{"formula": "AlGaAs₂", "sg": "Pmm2", "xc": "AM05", "computed direct gap Eg,dir [eV]": 1.239}
{"formula": "AlInB₂As₄", "sg": "Pmm2", "case": "using the InAlB₂P₄ cell parameters", "xc": "HSE06", "computed direct gap Eg,dir [eV]": 0.816}